DFT results

Formula  Symmetry  System  Theory  Remark  Result
Ag2AsSe4Tl  No. 121  -  r²SCAN+rVV10  -  volume per atom 25.9 Å^3/atom
Tb3TiBi5  P63/mcm  -  r²SCAN+rVV10  4f moments left out  net magnetic moment μ 0.00 μ_B/atom
CoGa4  Im-3m  -  DFT-r2SCAN  -  computed energy band gap 0.00 eV
Cl2O4TcW  No. 139  -  r²SCAN+rVV10  -  volume per atom 17.1 Å^3/atom
AsCd3I3  No. 25  -  r²SCAN+rVV10  -  ρ 5.17 g/cm³; formation energy with respect to competing phases 15 meV per atom; cohesion energy 2.13 eV atom⁻¹
K3SbS3  R3c  -  DFT-PBE  -  ρ 2.52 g/cm³; formation energy with respect to competing phases 18 meV per atom; cohesion energy 3.05 eV atom⁻¹
UO2(OH)2·H2O  No. 9  -  r²SCAN+rVV10  -  volume per atom 11.3 Å^3/atom
TlBiSe2 (thallium bismuth selenide)  No. 166  element: Se  r²SCAN, with a core hole  -  average Se 3d5/2 binding energy (core-hole method) 53.31 eV; span of 3d5/2 XPS binding energies over all selenium sites 0.19 eV